- Tl$_2$SBr$_2$Cl$_4$ in I4/mmm, No. 139: optPBE-vdW (remark: doubtful: the cell and its end members may not have kept one structure) ΔH$_{mix}$ relative to Tl$_2$SCl$_6$ (Fm$\bar{3}$m) and Tl$_2$SBr$_6$ (Fm$\bar{3}$m) 1.668 meV/atom